Calculated properties

C10H10Br2N2Pd [C2/m]
functional: revM06
calculated band gap: 5.36 eV

CoMoSe4 [P2/c]
functional: r2SCAN
calculated band gap: 0.00 eV

BaPd2 [No. 191]
functional: RPA@r2SCAN
remark: doubtful: it includes the strain energy of another functional's geometry
formation energy: -0.47 eV/atom

LuCrRh6 [No. 123]
functional: MS0
density of states within about 0.2 eV of the Fermi level: 0.610 states/eV per atom

Pb2Y2ZnW2O12 [No. 148], (0001) biaxial strain, ε = +0.5%
functional: PBEsol
electron effective mass: 1.62 m_e

MgCdB4 [No. 69]
functional: r2SCAN-L
density of states within about 0.4 eV of the Fermi level: 0.223 states/eV per atom

Fe6SiC2F6 [P-31m], on the lattice of Ti6SiC2F6
functional: HSE06
largest spin moment on one atom: 3.381 μB

La3Mg5ScGa6 [No. 22]
functional: r2SCAN
remark: doubtful: it includes the strain energy of another functional's geometry
formation energy: -0.53 eV/atom

Ge2N2O [Cmc21], -0.75% uniaxial strain along [100]
functional: BLYP
calculated smallest direct gap: 3.131 eV

BaYRe4P4 [P4/mmm], at 3 GPa
functional: HSE06
volume: 17.9 Å³/atom

CSe2 [Pa-3], at 3 GPa
functional: r2SCAN+rVV10
remark: without LO-TO splitting
highest zone-center phonon: 1316 cm-1

W2Si3C5 [No. 44], -1.5% uniaxial deformation along [010]
functional: MACE-MPA-0 (machine-learned potential)
energy relative to the unstrained cell: 1.573 meV/atom
uniaxial stress, positive in tension: -2.945 GPa

Co3Al4 [I4/mmm], +1.5% biaxial strain in the (001) plane
functional: r2SCAN
remark: doubtful
volume: 12.7 Å³/atom

Sr4CuAg3Zn2 [No. 8], (001) biaxial strain, ε = +2%
functional: PET-OMat-S (machine-learned potential)
volume: 28.3 Å³/atom

Ge2TiCl7F [Cm]
functional: HSE06
calculated smallest direct gap: 2.526 eV
hole mass (harmonic mean over directions): 2.231 m_e

La4Cu4O4SSe3 [No. 99], +0.8% uniaxial deformation along [110]
functional: PET-MAD-S 1.6 (machine-learned potential)
energy relative to the unstrained cell: 0.443 meV/atom
uniaxial stress, positive in tension: 0.973 GPa